Simulation summary

scalar-relativistic r²SCAN gives a neutral Zn atom interacting with a neutral Ag atom in vacuum (lowest-energy spin-unrestricted solution found) a ⟨S**2⟩ at r = 2.2 Å of 0.77 and a ⟨S**2⟩ at r = 2.4 Å of 0.77.
RPBE at r²SCAN's lattice gives the Si–O complex (Si$_\text{Hf}$–O$_\text{i}$) in baddeleyite-type HfO$_2$ (charge 0, at a 4-fold site of O, C1 symmetry, local vibrational mode: the highest of 2, mainly a stretch of O-O) (remark: its lab check passed, but had no case like this) a harmonic wavenumber of 936 cm⁻¹.
RPA+rSE@PBEsol//r²SCAN+rVV10 predicts that CF$_2$ adsorption on Si(100)-2×1 with a single Cl on each atom of every dimer (not dissociated, surface concentration 0.85E14 cm-2) (remark: not checked against measurements; at best metastable, as a reacted form is lower in r2SCAN+rVV10) has an E$_{ad}$ (negative values indicate attraction to the surface) of -0.13 eV.
transition-state theory with Eckart tunneling on ωB97M-V//ωB97X-D3(BJ) predicts that the gas-phase oxidative addition Ru(C2H5)Cp(CO) + CH3CH2I → Ru(C2H5)2CpI(CO) (remark: this method missed its lab check on rates; may be far slower at low pressure; backside and radical paths weren't searched) has a log10 rate constant (cm3 molecule-1 s-1, 100 °C, high-P limit) of -31.0, a log10 rate constant (cm3 molecule-1 s-1, 200 °C, high-P limit) of -27.7, a log10 rate constant (cm3 molecule-1 s-1, 300 °C, high-P limit) of -25.5 and a log10 rate constant (cm3 molecule-1 s-1, 400 °C, high-P limit) of -24.0.
PBE0-D3(BJ)//ωB97X-D3(BJ) gives the gas-phase protolysis Ru(dmpd)2 + HCl → Ru(dmpd)Cl + Hdmpd (Hdmpd: 2,4-dimethyl-1,3-pentadiene, dmpd: 2,4-dimethylpentadienyl) (remark: the same calculation in ωB97M-V missed its lab check on transition metals' reaction enthalpies) an enthalpy change from reactants to products at 298 K of 73.5 kJ mol⁻¹.
RPBE gives Ni-Si divacancy in Ni3Si (Pm-3m) (remark: not checked against measurements; uses lower magnetic states in which it wasn't relaxed) a binding energy of the complex (positive means attraction) for Si vacancy and Ni vacancy of 0.03 eV.
HSE06 on r²SCAN geometries gives an In atom (neighbours O at 2.10, 2.11, 2.17 and 2.24 Å; nearest metal Ga at 2.99 Å; 1.77 Å from the defect) with the most spin in its sphere at an O vacancy (charge +1; the missing O was bonded to 3 In and 1 Ga; nearest metals In at 1.8 Å, Ga at 2.0 Å, In at 2.5 Å, In at 2.6 Å and Zn at 3.2 Å) in amorphous InGaZnO$_4$ with a low mass density of 5.53 g cm⁻³ (remark: a learned potential made the glass; this form is never the stable one in HSE06) an integrated s spin density within the atom's PAW sphere of 0.073 electrons, a l = 1 projected spin population in the atom's PAW augmentation sphere of 0.066 electrons and a d contribution to the atomic spin moment inside the PAW sphere of 0.014 electrons.
PBE0-D3(BJ)/SMD//B3LYP-D4 with 12 explicit outer waters gives the aqueous equilibrium [MoCl(H2O)5]²⁺ + Cl⁻ ⇌ [MoCl2(H2O)4]⁺ + H2O (remark: the same calculation in ωB97M-V/SMD missed its lab check; the method's mean absolute error on like measurements is 2.2 log units) a log10 of the association constant at 25 °C of 1.1.
ωB97M-V/C-PCM//B3LYP-D4 predicts that the aqueous cleavage of the Si-N bond of Si(NHSiH3)2(OH)-NHSiH3 (a cluster model of silicon nitride) by water (helped by NH4⁺) (3 additional explicit H₂O, etchant at 1 mol L⁻¹, associative reaction path) (remark: this method missed its lab check; in ωB97M-V/SMD it lies below a neighboring minimum, so is no barrier from that side) has a G(TS2) − G(separated reactants) for the Si–N bond-breaking step at 25 °C of 38.0 kJ mol⁻¹.
a collision-limit estimate on ωB97M-V//PBE0-D3(BJ) with Lindemann falloff predicts that the gas-phase reaction Co(Me-amd)2 → Co(CH3NC(CH3)N)(Me-amd) + CH3 (Me-amd: N,N'-dimethylacetamidinate) (remark: not checked against measurements; a ground state's spin is unsure) has a log10 of the upper-bound first-order rate constant (s⁻¹) at 300 °C under 100 Pa of N$_2$ of -12.6.
scalar-relativistic r²SCAN predicts that a neutral Ru atom interacting with a neutral Rh atom in vacuum (lowest-energy state found, ratio of the interatomic potential to the unscreened nuclear repulsion) (remark: not checked against measurements) has a screening function of the repulsive pair potential at 0.7 Å of 0.0232, a screening function of the repulsive pair potential at 0.8 Å of 0.0153, a screening function of the repulsive pair potential at 0.9 Å of 0.0100, a screening function of the repulsive pair potential at 1 Å of 0.00660, a screening function of the repulsive pair potential at 1.1 Å of 0.00433 and a screening function of the repulsive pair potential at 1.2 Å of 0.00281.
DFT-HSE06 gives C substituting for N in wurtzite AlN (total spin moment of 1 μB in the 0 charge state and 0 μB in the -1 charge state) (remark: this level is far from its measurements) a (−/0) level relative to the valence band maximum of 1.67 eV and a (−/0) level's depth below the conduction band minimum of 3.92 eV.
DFT-HSE06 predicts that an O vacancy with added N near the interface of amorphous Al2O3 on amorphous InGa3Zn2O8 (4.9 Å into the amorphous InGa3Zn2O8 from interface 1) (remark: one site in one model; the glass itself may hold the carrier; includes a wider rearrangement of the stack; this method missed its lab check) has a trap energy E$_T$ − E$_V$ for the +2/+1 transition, with respect to the a-InGa$_3$Zn$_2$O$_8$ valence band of 1.98 eV.
RPBE-D3//r²SCAN+rVV10 gives bare NiO(100) with adsorbed AlMe2Cl (not dissociated, surface concentration 0.73E14 cm-2) (remark: not checked against measurements; no Hubbard U; counts from the monomer, though the vapour can be largely dimers) an E$_{ad}$ (negative values indicate attraction to the surface) of -2.20 eV.
r²SCAN+rVV10 gives the reaction Si-N + HF → Si-F + H-N of one molecule with one Si-N bond in amorphous Si$_{44}$N$_{62}$H$_{26}$ (a model of SiN:H at 20 at.% H concentration) (at one 1.78 Å bond picked for a low transition state, with the attacked Si bonded to 4 N, and the leaving N to 1 H and 2 Si at angles of 112° and 133° to the bond, at the transition state) (remark: the glass is a bond-switching model; the highest of 2 saddles; the attacked bond doesn't fully break; a higher saddle may lie on the way) a q$_{Bader}$(attacked Si) of 3.01 e, a leaving N Bader charge of -1.74 e, an atoms-in-molecules (AIM) net charge of the molecule's fluorine of -0.82 e and an AIM charge on the hydrogen atom being transferred of 0.54 e.
r²SCAN-D4//ωB97X-D3(BJ) predicts that the gas-phase electron–CF$_2$ClI collision process yielding the CF$_2$I⁺ fragment ion, a neutral Cl atom and 2 free electrons has a thermodynamic threshold (T = 0 K) of 11.40 eV.